## reaction PtO(OH)(g) + e⁻ → Pt(OH)(g) + O⁻(g)
PBE0-D3(BJ)//ωB97X-D3(BJ) results
remark: not checked against measurements
thermochemical threshold at 0 K: 2.94 eV

## gas-phase dissociative electron attachment e⁻ + AlMe2(OH) → AlMe(OH)⁻ + CH3
CCSD(T)//ωB97X-D3(BJ) results
remark: not checked against measurements
thermochemical threshold at 0 K: 2.40 eV

## gas-phase dissociative electron attachment e⁻ + SiMe2(NCO) → SiMe2⁻ + NCO
ωB97M-V//ωB97X-D3(BJ) results
remark: not checked against measurements
thermochemical threshold at 0 K: 3.62 eV

## the gas-phase dissociative electron attachment e⁻ + SiH2(nBu) → SiH(nBu) + H⁻
B2GP-PLYP-D3(BJ)//ωB97X-D3(BJ) results
remark: not checked against measurements
thermochemical threshold at 0 K: 2.37 eV

## the gas-phase dissociative electron attachment e⁻ + Ru(NH2)3 → Ru(NH2)2⁻ + NH2
B2GP-PLYP-D3(BJ)//ωB97X-D3(BJ) results
remark: not checked against measurements; a structure keeps a stray imaginary mode
thermochemical threshold at 0 K: 2.18 eV

## gas-phase ion-pair formation e⁻ + ZrF2(NMe2)2 → ZrF(NMe2)2⁺ + F⁻ + e⁻
B2GP-PLYP-D3(BJ)//ωB97X-D3(BJ) results
remark: not checked against measurements
thermochemical threshold at 0 K: 9.14 eV

## the gas-phase dissociative ionization e⁻ + ZnCl2(NMe3) → ZnCl(NMe3) + Cl⁺ + 2 e⁻
r2SCAN-D4//ωB97X-D3(BJ) results
remark: not checked against measurements
thermochemical threshold at 0 K: 17.66 eV

## gas-phase electron-impact ion-pair formation InOBr + e⁻ → InO⁺ (weakly bound complex) + Br⁻ + e⁻
PBE0-D3(BJ)//ωB97X-D3(BJ) results
remark: not checked against measurements
thermochemical threshold at 0 K: 8.30 eV

## electron-induced loss of a singly charged chlorine cation from gas-phase Sc(SiH$_3$)Cl$_2$ leaving neutral Sc(SiH$_3$)Cl and 2 free electrons
B2GP-PLYP-D3(BJ)//ωB97X-D3(BJ) results
remark: not checked against measurements
thermochemical threshold at 0 K: 18.20 eV

## the gas-phase dissociative electron attachment e⁻ + pyridine → C5H4N⁻ (SMILES [c]1ccncc1) + H
CCSD(T)//ωB97X-D3(BJ) results
remark: not checked against measurements
thermochemical threshold at 0 K: 3.28 eV

## gas-phase reaction e + RuCl2(OH) → RuCl(OH) + Cl⁺ + 2e
CCSD(T)//ωB97X-D3(BJ) results
remark: not checked against measurements; a ground state's spin is unsure
thermochemical threshold at 0 K: 15.48 eV

## the gas-phase dissociative electron attachment e⁻ + AlClI → AlI + Cl⁻
ωB97M-V//ωB97X-D3(BJ) results
remark: not checked against measurements
thermochemical threshold at 0 K: -0.64 eV

## the gas-phase ion-pair formation e⁻ + GaH2(OMe) → GaH2⁺ + OCH3⁻ + e⁻
PBE0-D3(BJ)//ωB97X-D3(BJ) results
remark: not checked against measurements
thermochemical threshold at 0 K: 9.46 eV

## ion-pair production in the gas phase (e + PHBr$_2$ → PHBr⁺ + Br⁻ + e)
ωB97M-V//ωB97X-D3(BJ) results
remark: not checked against measurements
thermochemical threshold at 0 K: 8.25 eV

## the gas-phase dissociative ionization e⁻ + YH2(OH) → YH(OH)⁺ + H + 2 e⁻
r2SCAN-D4//ωB97X-D3(BJ) results
remark: not checked against measurements
thermochemical threshold at 0 K: 8.74 eV

## the gas-phase dissociative electron attachment e⁻ + SnMe3(SiCl3) → SnMe2(SiCl3) + CH3⁻
B2GP-PLYP-D3(BJ)//ωB97X-D3(BJ) results
remark: not checked against measurements
thermochemical threshold at 0 K: 2.91 eV

## electron-induced loss of a singly charged hydrogen cation from gas-phase CHF$_2$Br leaving neutral CF$_2$Br and 2 free electrons
ωB97M-V//ωB97X-D3(BJ) results
thermochemical threshold at 0 K: 17.72 eV

## gas-phase ion-pair formation e⁻ + SnMe2Cl2 → SnMeCl2⁻ + CH3⁺ + e⁻
CCSD(T)//ωB97X-D3(BJ) results
remark: not checked against measurements
thermochemical threshold at 0 K: 9.59 eV

## gas-phase dissociative ionization e⁻ + AlMe2I → AlMeI⁺ + CH3 + 2 e⁻
ωB97M-V//ωB97X-D3(BJ) results
remark: not checked against measurements
thermochemical threshold at 0 K: 10.18 eV

## gas-phase reaction e + SiFI3 → SiFI2 + I⁺ + 2e
r2SCAN-D4//ωB97X-D3(BJ) results
remark: not checked against measurements
thermochemical threshold at 0 K: 13.26 eV

## dissociative electron ionisation of an isolated SeBr(NH$_2$) molecule into Se(NH$_2$)⁺, atomic bromine and 2 outgoing electrons
B2GP-PLYP-D3(BJ)//ωB97X-D3(BJ) results
remark: not checked against measurements
thermochemical threshold at 0 K: 10.60 eV

## reaction CoClBr(g) + e⁻ → CoCl(g) + Br⁻(g)
B2GP-PLYP-D3(BJ)//ωB97X-D3(BJ) results
remark: not checked against measurements; spin-contaminated; an electronic state is unsure
thermochemical threshold at 0 K: 0.80 eV

## gas-phase dissociative ionization e⁻ + SiH3(nBu) → SiH2(nBu) + H⁺ + 2 e⁻
ωB97M-V//ωB97X-D3(BJ) results
remark: not checked against measurements
thermochemical threshold at 0 K: 17.43 eV

## gas-phase ion-pair formation e⁻ + SiEtCl → SiEt⁺ + Cl⁻ + e⁻
CCSD(T)//ωB97X-D3(BJ) results
remark: not checked against measurements
thermochemical threshold at 0 K: 7.81 eV

## gas-phase dissociative electron attachment e⁻ + GaMe2(SiMe3) → GaMe(SiMe3)⁻ + CH3
ωB97M-V//ωB97X-D3(BJ) results
remark: not checked against measurements
thermochemical threshold at 0 K: 2.02 eV

## dissociative electron ionisation of an isolated CF$_2$Cl$_2$ molecule into CFCl$_2$⁺, atomic fluorine and 2 outgoing electrons
CCSD(T)//ωB97X-D3(BJ) results
thermochemical threshold at 0 K: 13.11 eV

## gas-phase ion-pair formation e⁻ + IrCp(CO)2 → Ir(CO)2⁻ + Cp⁺ + e⁻
B2GP-PLYP-D3(BJ)//ωB97X-D3(BJ) results
remark: not checked against measurements
thermochemical threshold at 0 K: 10.20 eV

## the gas-phase dissociative ionization e⁻ + GaMe2(NC4H8) → GaMe(NC4H8) + CH3⁺ + 2 e⁻, ligand: pyrrolidino
PBE0-D3(BJ)//ωB97X-D3(BJ) results
remark: not checked against measurements
thermochemical threshold at 0 K: 13.17 eV

## the gas-phase dissociative ionization e⁻ + Ir(CO)(N2) → Ir(CO) + N2⁺ + 2 e⁻
B2GP-PLYP-D3(BJ)//ωB97X-D3(BJ) results
remark: not checked against measurements
thermochemical threshold at 0 K: 16.74 eV

## dissociative electron ionisation of an isolated VOBr$_3$ molecule into VBr$_3$⁺, atomic oxygen and 2 outgoing electrons
ωB97M-V//ωB97X-D3(BJ) results
remark: not checked against measurements; unsure, as CCSD(T) disagrees
thermochemical threshold at 0 K: 14.29 eV

## gas-phase dissociative ionization e⁻ + InMe3(NH3) → InMe2(NH3)⁺ + CH3 + 2 e⁻
r2SCAN-D4//ωB97X-D3(BJ) results
remark: not checked against measurements
thermochemical threshold at 0 K: 7.64 eV

## the gas-phase dissociative ionization e⁻ + Se(tBu)Cl → Se(tBu) + Cl⁺ + 2 e⁻
ωB97M-V//ωB97X-D3(BJ) results
remark: not checked against measurements
thermochemical threshold at 0 K: 15.73 eV